Simulation summary

Compound & Symmetry & Case & Method & Density of states within about 0.2 eV of the Fermi level [states/eV per atom] \\
\hline
RuPdNi2Ge4 & Pm, No. 6 & biaxial ε_∥ = +1.5%, (100) plane & DFT-LDA & 0.418 \\